First-principles data

[r2SCAN with semicore states] amorphous gallium zinc oxide with an atomic Ga:Zn ratio of 5:1, Ga atom (bonded to 4 O at 1.80 to 1.88 Å) (the higher in coupling of 2 such), defect-free, quenched sample 7 (remark: such values missed their lab check; a learned potential made the glass): quadrupole coupling C_Q of ⁷¹Ga = 14.7 MHz
[HSE06 on r2SCAN geometries] amorphous mixed oxide of indium, gallium and zinc in the atomic proportions 3:1:1, Ga atom (bonded to 4 O; 2.55 Å from the defect) at interstitial H (charge -1; as a hydroxyl; nearest metals Ga at 2.5 Å, In at 2.6 Å, In at 2.7 Å, Zn at 2.8 Å and In at 2.8 Å) (remark: such values missed their lab check; a learned potential made the glass; it may ionize in a larger cell; metals trap two of the electrons, and in HSE06 such forms are almost never as stable as charge +1): quadrupole coupling C_Q of ⁷¹Ga = -23.4 MHz
[HSE06 on r2SCAN geometries] amorphous indium gallium oxide with an atomic In:Ga ratio of 1:2, Ga atom (bonded to 4 O; 3.80 Å from the defect) at interstitial H (charge -1; as H on metal; nearest metals Ga at 1.7 Å, In at 1.9 Å, In at 2.4 Å, Ga at 2.9 Å and Ga at 3.4 Å) (remark: such values missed their lab check; a learned potential made the glass; usually not the lowest form at this charge): quadrupole coupling C_Q of ⁷¹Ga = -16.8 MHz
[HSE06 on r2SCAN geometries] amorphous mixed oxide of indium, gallium and zinc in the atomic proportions 2:3:1, Ga atom (bonded to 4 O; 3.90 Å from the defect) at interstitial H (charge -1; as a hydroxyl; nearest metals Zn at 2.3 Å, Ga at 2.5 Å, In at 2.7 Å, In at 3.0 Å and Ga at 3.1 Å) (remark: such values missed their lab check; a learned potential made the glass; it may ionize in a larger cell; metals trap two of the electrons, and in HSE06 such forms are almost never as stable as charge +1; includes a lasting rearrangement of the glass): quadrupole coupling C_Q of ⁷¹Ga = -13.7 MHz
[LAK on r2SCAN geometries] amorphous mixed oxide of indium, gallium and zinc in the atomic proportions 1:3:6, Ga atom (bonded to 4 O at 1.82 to 1.96 Å), defect-free, quenched sample 6 (remark: such values missed their lab check; a learned potential made the glass): quadrupole coupling C_Q of ⁷¹Ga = 18.9 MHz
[LAK on r2SCAN geometries] amorphous Ga2O3, Ga atom (bonded to 5 O; to 6 O without the defect; 2.64 Å from the defect) at interstitial H (charge +1; as a hydroxyl; nearest metals Ga at 2.3 Å, Ga at 2.6 Å, Ga at 2.7 Å, Ga at 2.7 Å and Ga at 2.9 Å) (remark: such values missed their lab check; a learned potential made the glass): quadrupole coupling C_Q of ⁷¹Ga = -19.4 MHz
[LAK on r2SCAN geometries] amorphous mixed oxide of indium, gallium and zinc in the atomic proportions 3:2:1, Ga atom (bonded to 4 O at 1.81 to 1.88 Å) (the lower in coupling of 2 such), defect-free, quenched sample 4 (remark: such values missed their lab check; a learned potential made the glass): quadrupole coupling C_Q of ⁷¹Ga = -11.2 MHz
[HSE06 on r2SCAN geometries] amorphous In-Ga-Zn oxide (In:Ga:Zn = 5:1:3), Ga atom (bonded to 5 O; 3.48 Å from the defect) at an O vacancy holding two H (charge 0; as two H on metals; the missing O was bonded to 2 In and 2 Zn; nearest metals In at 2.1 Å, Zn at 2.3 Å, In at 2.4 Å, Zn at 2.6 Å and Zn at 3.7 Å) (remark: such values missed their lab check; a learned potential made the glass): quadrupole coupling C_Q of ⁷¹Ga = 9.4 MHz
[r2SCAN meta-GGA] amorphous mixed oxide of indium, gallium and zinc in the atomic proportions 1:1:2, Ga atom (bonded to 4 O; 3.99 Å from the defect) at an O vacancy holding one H (charge +1; as H on metal; the missing O was bonded to 2 Ga and 1 Zn; nearest metals Ga at 1.7 Å, Zn at 2.1 Å, Ga at 2.4 Å, Zn at 3.5 Å and Zn at 3.6 Å) (remark: such values missed their lab check; a learned potential made the glass; the sign means little, as η is near 1): quadrupole coupling C_Q of ⁷¹Ga = 8.1 MHz, field-gradient asymmetry η = 0.96
[HSE06 on r2SCAN geometries] amorphous gallium zinc oxide with an atomic Ga:Zn ratio of 2:1, Ga atom (with a share of the trapped electrons; neighbours O at 1.86, 1.95 and 2.01 Å; nearest metal Zn at 2.42 Å; 1.7 Å from the defect) at an O vacancy with one H 2.3 Å away (charge -1; as H on metal; the missing O was bonded to 2 Ga and 1 Zn; the metals nearest to the vacant site are Zn at 1.2 Å, Ga at 1.7 Å, Ga at 2.5 Å, Ga at 3.0 Å and Ga at 3.1 Å) (remark: such values missed their lab check; a learned potential made the glass; metals trap two of the electrons): quadrupole coupling C_Q of ⁷¹Ga = -34.8 MHz, field-gradient asymmetry η = 0.29
[r2SCAN meta-GGA] amorphous mixed oxide of indium, gallium and zinc in the atomic proportions 2:1:3, Ga atom (bonded to 4 O; to 5 O without the defect; 2.34 Å from the defect) at an O vacancy holding one H (charge +1; as H on metal; the missing O was bonded to 1 In, 1 Ga and 2 Zn; nearest metals Zn at 1.8 Å, Zn at 1.9 Å, In at 2.2 Å, Ga at 2.3 Å and Zn at 3.4 Å) (remark: such values missed their lab check; a learned potential made the glass): quadrupole coupling C_Q of ⁷¹Ga = -18.7 MHz, field-gradient asymmetry η = 0.55
[LAK on r2SCAN geometries] amorphous gallium zinc oxide with an atomic Ga:Zn ratio of 1:1, Ga atom (bonded to 4 O at 1.83 to 1.86 Å), defect-free, quenched sample 8 (remark: such values missed their lab check; a learned potential made the glass): quadrupole coupling C_Q of ⁷¹Ga = 5.8 MHz